When an O atom (bonded to 2 Ga and 1 Zn; 2.40 Å from the defect) at an O vacancy holding one H (charge -1; as H on metal; the missing O was bonded to 1 In, 1 Ga and 1 Zn; nearest metals Ga at 1.7 Å, Zn at 1.7 Å, In at 2.4 Å, Ga at 2.6 Å and In at 2.9 Å) in a-InGaZnO$_4$ is calculated with r²SCAN (remark: such values missed their lab check; a learned potential made the glass; it may ionize in a larger cell; metals trap two of the electrons, and in HSE06 such forms are almost never as stable as charge +1), the ¹⁷O NMR quadrupolar coupling parameter C_Q is 5.26 MHz and the asymmetry parameter of the nuclear quadrupole interaction is 0.10.
When an O atom (bonded to 2 In, 1 Ga and 1 Zn at 1.94 to 2.16 Å) in amorphous multicomponent oxide with In, Ga and Zn cations in a mole ratio of 1:4:1 (quenched sample no. 4, free of defects) is calculated with r²SCAN (remark: such values missed their lab check; a learned potential made the glass), the ¹⁷O NMR quadrupolar coupling parameter C_Q is 2.00 MHz and the asymmetry parameter of the nuclear quadrupole interaction is 0.57.